| Compound | Case | Method | Final length of the B-O bond formed in the reaction [Å] |
|---|---|---|---|
| α-cristobalite SiO2(101) with a single-silanol surface concentration of 4.9 × 10¹⁴ cm⁻² | reaction O-H* + BMe3 → O-BMe2* + CH4 (first ligand exchange), 1.63 nm² cell | r²SCAN+rVV10 | 1.38 |